DFT results

bare Ru(0001), reaction [C2H3O2]* + HfCpCl3 → Cl* + [C2H3O2]Hf(C5H5)Cl2* (HfCpCl3 = trichloro(cyclopentadienyl)hafnium) at a full inhibitor layer of acetic acid (bound by AcOH → C2H3O2* + ½ H2; 7.6 per nm²), 1.57 nm² cell
functional: r²SCAN+rVV10
transition-state Hf–O distance (reacting atoms): 2.00 Å
transition-state Hf–Cl distance (reacting atoms): 3.12 Å
transition-state Cl–Ru distance (reacting atoms): 3.80 Å

amorphous SiO2 with 4.1 OH per nm², reaction [C5H9O2]* + Hf(NMe2)4 → NMe2* + [C5H9O2]Hf(NMe2)3 (Hf(NMe2)4 = tetrakis(dimethylamido)hafnium) at a full inhibitor layer of pivalic acid (bound by tBuCOOH + OH* → C5H9O2* + H2O; 2.8 per nm²), 1.45 nm² cell
functional: r²SCAN+rVV10
remark: an unconfirmed saddle; one patch of a glass that a learned potential made; the slab has a lower form
transition-state Hf–O distance (reacting atoms): 3.92 Å
transition-state N–Si distance (reacting atoms): 2.64 Å
transition-state Hf–N distance (reacting atoms): 2.24 Å
transition-state O–Si distance (reacting atoms): 1.67 Å